Compound  Space group  Case  Theory  Remark  Result
ordered Mg₀.₇₅Zn₀.₂₅O  No. 221  Ag incorporated on the Zn sublattice, site fraction 1/4  MACE-MPA-0 (machine-learned potential)  -  substitution energy 3.00 eV
fergusonite LaNbO₄  -  -  DFT (PBEsol)  -  avg. distance from La to its 8 NNs 2.484 angstrom
AlBN2  -  Ge substituting for B in a sheet, 1 in 8  DFT-LDA  -  IP 3.54 eV
ZrTiSi2O8  P3  -  DFT-LDA  doubtful: it includes the strain energy of another functional's geometry  excess enthalpy over a mechanical mixture of P321 ZrSiO₄ and P321 TiSiO₄ -4.733 meV/atom
BeF₂  No. 180  Sb incorporated on the Be sublattice, site fraction 1/9  DFT (PBEsol)  -  net spin magnetic moment per cell 1 μ_B
PdSe₂  No. 205  (001) surface plane, 9.4 Å slab  DFT (PBEsol)  -  surface energy σ 0.35 J/m²
LiPdAgIn  No. 216  (110) surface plane, 4.5 Å slab  DFT (PBEsol)  -  surface energy σ 1.01 J/m²
TaMo₃S₆Se₂  No. 44  neutral Se vacancy, 24 atoms/cell  r2SCAN+rVV10+SOC  -  density of states N(E) averaged over approximately E_F ± 0.4 eV 0.273 states/eV per atom
wurtzite AlP  -  (112̄0) surface plane, 13.5 Å slab  r2SCAN meta-GGA  -  electron affinity (EA) 3.82 eV
rocksalt LaSb  No. 225  neutral La vacancy, lanthanum-rich, 32 atoms/cell  DFT-LDA  -  ΔE_f 5.70 eV
GeSi₃C₃Sn  No. 8  -  DFT (PBEsol)  -  V/N 13.8 Å³/atom
NaBiS2  -  (11-20) film, about 8 Å thick ({110} on the underlying cubic axes), with Y for the outermost Bi  DFT (PBE)  -  calculated band gap 2.69 eV